First-principles data

amorphous SiO2 with 4.1 OH per nm², reaction [C4H12NSi]* + Ru(C6H6)(chd) → [C4H12NSi]Ru(C6H6)* + chd (Ru(C6H6)(chd) = (benzene)(1,3-cyclohexadiene)ruthenium) at a full inhibitor layer of bis(dimethylamino)dimethylsilane (bound by SiMe2(NMe2)2 + H* → SiC4H12N* + C2H7N; 2.1 per nm²), less one molecule per cell,, 1.45 nm² cell by r2SCAN+rVV10 (remark: not checked against measurements; a spectator ligand has slipped on or left its metal; an unconfirmed saddle; one patch of a glass that a learned potential made; the reference layer relaxed to a lower form; the slab has a lower form) → TS energy relative to separated reactants 1.85 eV, activation barrier relative to the adsorbed state 2.64 eV
amorphous Si₃N₄ surface with 4.3 NH₂ nm⁻² and 4.3 NH nm⁻², reaction [C5H8O2]H* + RuO4 → [C5H8O2]ORuO2(OH)* at a full inhibitor layer of pivalic acid (bound by tBuCOOH + NH2* → C5H9O2* + NH3; 3.4 per nm²), 1.16 nm² cell by rev-vdW-DF2//r2SCAN+rVV10 (remark: not checked against measurements; an unconfirmed saddle; its edge-sharing tetrahedra may be unusually reactive; one patch of a glass that a learned potential made; the slab has a lower form) → TS energy relative to separated reactants 0.96 eV
amorphous Al₂O₃ with 7.2 OH/nm², reaction O-H* + Ru(EtCp)2 → O-Ru(EtCp)* + EtCpH (Ru(EtCp)2 = bis(ethylcyclopentadienyl)ruthenium) at a full inhibitor layer of acetylacetone (enol) (bound by Hacac + OH* → C5H7O2* + H2O; 3.6 per nm²), less one molecule per cell,, 1.11 nm² cell by rev-vdW-DF2//r2SCAN+rVV10 (remark: not checked against measurements; an unconfirmed saddle; one patch of a glass that a learned potential made; the slab has a lower form) → TS energy relative to separated reactants 2.23 eV, activation barrier relative to the adsorbed state 2.88 eV, inhibitor-induced shift in transition-state energy (inhibited minus uninhibited surface, each at its best site) 1.29 eV
clean TiN (100) facet, reaction [C5H9O2]* + Ru(EtCp)2 → EtCp* + [C5H9O2]Ru(EtCp)* (Ru(EtCp)2 = bis(ethylcyclopentadienyl)ruthenium) at a full inhibitor layer of pivalic acid (bound by tBuCOOH → C5H9O2* + ½ H2; 3.9 per nm²), less one molecule per cell,, 1.78 nm² cell by rev-vdW-DF2//r2SCAN+rVV10 (remark: not checked against measurements; a lower path may exist; a structure isn't fully relaxed; from a constrained structure, not a true saddle) → TS energy relative to separated reactants 7.08 eV
amorphous HfO₂ with 6.7 OH/nm², reaction O-[C8H11O2Si]* + Hf(NMe2)4 → O-Hf(NMe2)3* + [C8H11O2Si]NMe2* (Hf(NMe2)4 = tetrakis(dimethylamido)hafnium) at a full inhibitor layer of trimethoxy(phenyl)silane (bound by SiPh(OMe)3 + H* → SiC8H11O2* + CH4O; 2.5 per nm²), less one molecule per cell,, 1.19 nm² cell by HSE06-D3(BJ)//r2SCAN+rVV10 (remark: not checked against measurements; an unconfirmed saddle; one patch of a glass that a learned potential made; the reference layer relaxed to a lower form) → TS energy relative to separated reactants 0.52 eV, activation barrier relative to the adsorbed state 1.57 eV
bare Cu(111), reaction [C5H4N]* + Hf(MeCp)2Me(OMe) → Me* + [C5H4N]Hf(MeCp)2(OMe)* (Hf(MeCp)2Me(OMe) = methoxo(methyl)bis(methylcyclopentadienyl)hafnium) at a full inhibitor layer of pyridine (bound by pyridine → C5H4N* + ½ H2; 4.7 per nm²), less one molecule per cell,, 1.48 nm² cell by rev-vdW-DF2//r2SCAN+rVV10 (remark: not checked against measurements; from a constrained structure, not a true saddle) → TS energy relative to separated reactants 1.85 eV, activation barrier relative to the adsorbed state 2.67 eV
clean W(110) surface, reaction HfCl4 → HfCl3* + Cl* at a full inhibitor layer of ethanol (bound by EtOH → C2H5O* + ½ H2; 6.7 per nm²), 1.48 nm² cell by optB88-vdW//r2SCAN+rVV10 (remark: not checked against measurements; includes a rearrangement of the surface; the inhibitors move aside, over an unknown barrier; the top may be a constrained point on the way into the layer) → TS energy relative to separated reactants 0.82 eV, inhibitor-induced shift in transition-state energy (inhibited minus uninhibited surface, each at its best site) 3.26 eV
clean Ru(0001) surface, reaction [C6H17N2Si]* + TiCl4 → Cl* + [C6H17N2Si]TiCl3* at a full inhibitor layer of bis(dimethylamino)dimethylsilane (bound by SiMe2(NMe2)2 → SiC6H17N2* + ½ H2; 1.9 per nm²), 1.57 nm² cell by r2SCAN+rVV10 (remark: not checked against measurements; from a constrained structure, not a true saddle) → TS energy relative to separated reactants -0.66 eV
bare TiSi₂(001) in the C54 phase, reaction aniline → NHPh* + H* (by N-H scission, with further changes of bonds), 1.57 nm² cell by rev-vdW-DF2//r2SCAN+rVV10 (remark: r2SCAN+rVV10 missed its lab check on barriers; other bonds change too; the slab has a lower form) → TS energy relative to separated reactants -0.56 eV